1. pristine fcc Cu, smallest cell, too small to slip, elongated along the normal to (114) at 0 K without lateral cell relaxation or shear, tensile stress counted positive: RPBE stress along the loading direction at 0% strain 0.0 GPa, stress along the loading direction at 3% strain 4.4 GPa, stress along the loading direction at 6% strain 7.9 GPa, stress along the loading direction at 9% strain 10.8 GPa, stress along the loading direction at 12% strain 13.1 GPa, stress along the loading direction at 15% strain 14.9 GPa